{"formula": "hydroxylated α-cristobalite SiO₂(101) (4.9 OH/nm², single silanols)", "case": "etch step (*O)2SnF2 + HF(g) → (*O)SnF3···*OH (HF adding across the Sn-O back bond; once the site has reacted with 1 HF; Sn in place of the reacting Si atom; the site also has a dative bond to *OH), in-plane cell area of 1.63 nm²", "xc": "r²SCAN+rVV10", "remark": "charges from the smooth valence density", "sum of the Bader charges of the atoms from the gas phase at the TS [e]": -0.04, "Bader charge summed over all atoms from the incoming gas in the adsorbed-product configuration [e]": -0.03}
{"formula": "Mo–Re pair (neutral atoms, isolated)", "case": "zero of energy at infinitely separated atoms, lowest electronic state obtained", "xc": "scalar-relativistic MP2", "remark": "not checked against measurements", "interaction energy at a separation of 0.9 Å [eV]": 369.5, "interaction energy at a separation of 1 Å [eV]": 217.8}
{"formula": "ZrO₂ on Al₂O₃ (both amorphous)", "case": "Al atom (bonded to 5 O at 1.82 to 1.93 Å; 0.4 Å into the amorphous Al2O3 from the interface) in a stack", "xc": "PBEsol ΔSCF on HSE06 geometries", "remark": "atoms' shifts narrowly missed their lab check; one small model of the interface; the frozen core made Al's shifts 12% off in test molecules", "Al 2p chemical shift from the average binding energy in the bulk-like region of the amorphous Al₂O₃ [eV]": -0.11, "Al 2p BE shift due to initial-state effects, relative to the average BE inside the a-Al₂O₃ layer [eV]": 0.18, "final-state term of ΔEB(Al 2p) relative to the mean line inside the a-Al₂O₃ [eV]": -0.29}
{"formula": "Hf₀.₅Zr₀.₅O₂:Sr (Pca2₁, 3.12% cation-site substitution, 1.56% of O sites vacant for charge balance)", "case": "stress-free, one Zr₁₆Hf₁₅SrO₆₃ SQS, homogeneous ferroelectric reversal, oxygen shifting across the cation planes via the Pbcm phase", "xc": "PBEsol", "remark": "not checked against measurements", "switching barrier Eb [meV per formula unit]": 148.1, "energy of the switched state relative to the initial state, with the dopant sites unchanged [meV per formula unit]": 0.6, "switched charge density along c divided by two (Ps) [μC/cm2]": 65.1}
{"formula": "gaseous SiH2(CF3)", "case": "name: dihydrido(trifluoromethyl)silicon", "xc": "binary-encounter-Bethe (BEB) theory on Hartree-Fock orbitals with an ωB97M-V threshold", "remark": "not checked against measurements", "70 eV total electron ionisation (EI) cross-section [Å²]": 7.45, "100 eV total electron ionisation (EI) cross-section [Å²]": 7.67, "200 eV total electron ionisation (EI) cross-section [Å²]": 6.65, "500 eV total electron ionisation (EI) cross-section [Å²]": 4.22, "1000 eV total electron ionisation (EI) cross-section [Å²]": 2.65}
{"formula": "c-elemental silicon", "case": "complex of a substitutional Au dopant and the H interstitial, spin-polarized, total moment 1 μB at charge state +1 and 2 μB at charge state 0", "xc": "DD-r²SCAN", "remark": "the spin is unsure; such values missed their lab check", "vertical emission energy for radiative electron capture at charge state +1 [eV]": 0.87, "vertical absorption energy for exciting an electron from the defect at charge 0 to the conduction band [eV]": 1.03, "vertical emission energy for radiative hole capture at charge state 0 [eV]": 0.12, "vertical absorption energy for exciting a valence band electron to the defect at charge +1 [eV]": 0.28}
{"formula": "gas-phase dissociative ionization e⁻ + HfCl4(NCMe) → HfCl3(NCMe)⁺ + Cl + 2 e⁻", "case": "NCMe: acetonitrile", "xc": "ωB97M-V//ωB97X-D3(BJ)", "remark": "not checked against measurements", "thermochemical threshold Eth(0 K) [eV]": 10.57}
{"formula": "gaseous CuCl(vtms)", "case": "name: chloro(vinyltrimethylsilane)copper", "xc": "ωB97M-V//ωB97X-D3(BJ)", "contribution of carbon 2p atomic orbitals to the molecular orbital holding the excess electron in the relaxed anion [%]": 72, "contribution of copper 3d atomic orbitals to the molecular orbital holding the excess electron in the relaxed anion [%]": 9, "contribution of copper 4s atomic orbitals to the molecular orbital holding the excess electron in the relaxed anion [%]": 4, "portion of the geometry-optimised anion's extra-electron orbital falling outside the shells occupied in the free atoms [%]": 7, "r.m.s. radius of the attached electron's orbital in the geometry-optimised anion [Å]": 2.0}
{"formula": "TiSi2", "sg": "Cmcm", "case": "interstitial H, another low site, H next to 2 Si and 3 Ti, 1.77 Å from the nearest ideal Si site", "xc": "r2SCAN", "remark": "rough, from a coarse k-mesh", "relaxation volume [Å^3]": 2.0}
{"formula": "zirconium(III) nitride", "sg": "#225", "case": "F hopping between interstitial positions", "xc": "RPBE + harmonic transition-state theory on rescaled r²SCAN geometries and vibrations", "remark": "not checked against measurements", "log10 of the diffusion coefficient in m²/s at 100 °C": -27.1, "log10 of the diffusion coefficient in m²/s at 400 °C": -17.8, "log10 of the diffusion coefficient in m²/s at 800 °C": -13.4, "effective activation energy of diffusivity, −kB d(ln D)/d(1/T), at 400 °C [eV]": 1.55, "base-10 logarithm of the Arrhenius prefactor for diffusion in m²/s at 400 °C": -6.2}
{"formula": "the aqueous cleavage of the Si-N bond of Si(NH2)F2-N(SiH3)2 (a cluster model of silicon nitride) by OH⁻", "case": "3 further explicit waters, etchant at 1 mol/L, associative path", "xc": "PBE0-D3(BJ)/SMD//B3LYP-D4", "remark": "this method missed its lab check; ωB97M-V's Si-N barriers are far below those from measured etch rates", "free energy of activation ΔG_act (25 °C, max. rise from reactants or any prior minimum) [kJ mol⁻¹]": 60.2, "log10 of the Eyring rate constant per bond (s⁻¹) at 25 °C and 1 M etchant": 2.2}
{"formula": "ZnInGaO4", "sg": "R3m", "case": "P on In's site, ordered model, charge +2, no free-carrier scattering, 1e20 defects/cm³, averaged over directions", "xc": "HSE06 (partly with r²SCAN force constants) + T-matrix and Boltzmann transport", "remark": "the same calculation in r2SCAN missed its lab check on dopants that give free carriers; the defect's scattering is probably a little low; the real, disordered material conducts heat much less well; probably a little high, from the phonon mesh", "reduction in lattice thermal conductivity at 300 K [%]": 22, "defect-induced thermal resistivity at 300 K [m K/kW]": 11}
{"formula": "Ga₂O₃ with an amorphous structure", "case": "O atom (bonded to 3 Ga; 2.36 Å from the defect) at an O vacancy holding two H (charge 0; as two H on metals; the missing O was bonded to 3 Ga; nearest metals Ga at 1.8 Å, Ga at 1.8 Å, Ga at 2.5 Å, Ga at 3.1 Å and Ga at 3.5 Å)", "xc": "LAK on r²SCAN geometries", "remark": "such values missed their lab check; a learned potential made the glass", "C_Q (e²qQ/h) of ¹⁷O [MHz]": 6.12}
{"formula": "Mo(110)-(2×1)-O (θ = 1/2, 3-fold hollow sites)", "case": "C atom (in C2H6Al; bonded to 3 H and Al; one of 2 alike) of reacted AlMe3 (split into C2H6Al (on O) and CH3 (on Mo)), θ = 0.89 nm⁻²", "xc": "RPBE ΔSCF on r²SCAN+rVV10 geometries", "remark": "its lab check passed, but had no case like this; other products may be lower", "BE(C 1s) relative to the Fermi edge with single-line experimental calibration [eV]": 283.36}
{"formula": "the aqueous equilibrium [MoO3(OH)]⁻ + Cl⁻ + H⁺ ⇌ [MoO3Cl]⁻ + H2O", "xc": "LC-ωPBE-D3(BJ)/SMD//B3LYP-D4 with no outer waters and a literature proton hydration energy", "remark": "not checked against measurements, and ωB97M-V/SMD's mean absolute error on binding constants is 8.1 log units", "base-10 logarithm of the equilibrium constant at 25 °C": 7.9}
{"formula": "activated complex of the gas-phase reaction in which SiH₂Cl₂ silylates MoO₂Cl₂ to yield MoO₂(SiHCl₂)Cl and HCl", "case": "on the S = 0 spin surface", "xc": "ωB97X-D3(BJ)", "bond-breaking Mo···Cl distance [Å]": 2.57, "bond order (Mayer) of the Mo–Cl bond undergoing cleavage": 0.53, "bond-breaking H···Si distance [Å]": 1.97, "bond order (Mayer) of the H–Si bond undergoing cleavage": 0.17, "interatomic distance R(Mo-Si) of the incipient bond [Å]": 2.67, "MBO of the forming Mo–Si bond": 0.67}
{"formula": "Ti(NH₃)Cl₃* → Ti(HCl)(NH₂)Cl₂* on N/Ti-terminated TiN(100)", "xc": "rev-vdW-DF2", "remark": "this method missed its lab check; further bonds break past the saddle", "barrier height from the adsorbed reactant to the transition state [eV]": 1.80}
{"formula": "H-terminated Si(001)-(2×1)", "case": "reaction BH3(g) + H* → BH2* + H2(g) (exchange with a surface group; the two bonds swap partners) at a surface Ge atom next to Si, surface supercell of 2.36 nm²", "xc": "rev-vdW-DF2//r²SCAN+rVV10", "remark": "not checked against measurements", "reaction energy from separated reactants to separated products [eV]": -0.22}
{"formula": "gaseous SiMe2Cl2", "case": "name: dichlorodimethylsilane", "xc": "r²SCAN-D4//ωB97X-D3(BJ)", "remark": "this method's mean absolute error is over its lab check's limit; the ion is at best metastable", "adiabatic electron affinity [eV]": 0.02}
{"formula": "amorphous AlF₃ model", "case": "reaction Al(Me2amd)* + F* + H(Me2amd)(g) → Al(Me2amd)2* + HF(g) (Me2amd = N,N'-dimethylacetamidinate) at a top Al atom (originally bonded to 5 F), cell area 1.39 nm²", "xc": "r²SCAN+rVV10", "remark": "not checked against measurements; one site of one small amorphous model", "ligand uptake energy (negative = exothermic) [eV]": 0.00}
{"formula": "gas-phase reaction HfCp2Cl2 + SiH(NH2)3 → HfHCp2Cl + SiCl(NH2)3", "case": "second reactant: a molecular model of a hydride on nitride; surface modeled: silicon nitride", "xc": "ωB97X-D3(BJ)", "ΔS_rxn at 298 K and 1 bar [J/(mol K)]": 9.6, "ΣZPE(products) − ΣZPE(reactants) [kJ mol⁻¹]": -3.2}
{"formula": "rearranged F-bearing amorphous HfO₂ surface at an adsorbed HF coverage of 5.0 nm⁻²", "case": "cell area 1.20 nm²", "xc": "r²SCAN+rVV10", "remark": "a rebuilt layer, which a real surface needn't reach; one patch of a glass that a learned potential made", "valence band edge of the top half of the slab, referenced to the vacuum level [eV]": -8.29, "LUMO level of the upper half of the slab relative to vacuum [eV]": -3.11}
{"formula": "the gas-phase reaction Ir(hfac)(CO)2 → Ir(CF3)(CO)2 + CF3C(O)CHCO", "case": "hfac: hexafluoroacetylacetonate", "xc": "PBE0-D3(BJ)", "remark": "a bond opens before this saddle, over an unknown barrier", "imaginary-mode wavenumber at the first-order saddle point, sign dropped [cm-1]": 306, "breaking C–C bond length in the transition state [Å]": 1.895, "breaking Ir-O bond distance at the TS [Å]": 3.085, "Ir-C separation at the saddle point for the nascent bond [Å]": 2.528}
{"formula": "beta-trisilicon tetranitride", "case": "Au dopant on a Si site, charge -2, spin 1/2, about C1 symmetry, nucleus: N with 2 Si at 1.65 Å and 1 Au at 2.04 Å, 2.04 Å from the atom with the most spin", "xc": "HSE06", "PAW-sphere p spin population of the atom [electrons]": 0.051}